Computed values

[PBEsol] Sr4SeTeS2 [Cmmm]: ⟨ε∞⟩ = 5.379, zero-frequency electronic refractive index (directional average) = 2.319
[PET-OMAD-S+D3(BJ) (machine-learned potential)] Au₂ZnSiS₄ [Pmn2₁, No. 31], -2.4% (001) biaxial strain (remark: without LO-TO splitting): ω_max(Γ) = 544 cm^-1
[r²SCAN] RhPSe [P2₁3, No. 198], external pressure of 10 GPa (remark: without LO-TO splitting): ω_max(Γ) = 423 cm^-1
[AM05] CsYTe2 [P-3m1]: formation energy from the elements = -1.4 eV per atom
[PBEsol] cadmium lead telluride (CdPb₄Te₅) [I4/mmm, No. 139]: lowest zone-center optical phonon frequency (negative if imaginary) = -39.18 cm^-1
[r²SCAN] CuNbAl2 [P4/mmm]: phonon contribution to the basal-plane electrical resistivity at 300 K = 7.928 uOhm cm, phonon-induced electrical resistivity in the c direction at 300 K = 7.594 uOhm cm, electron-phonon mass enhancement parameter λ = 0.146, conduction-electron mean free path at 300 K = 23.49 nm
[r2SCANh] AgCdVSO3 [P1], on the lattice of AgZnVSO3: calculated minimum vertical band gap = 2.597 eV
[HSE06] lutetium tantalum nitride (LuTaN₂) [P6₃/mmc, No. 194] (remark: without LO-TO splitting): ω_max(Γ) = 696 cm^-1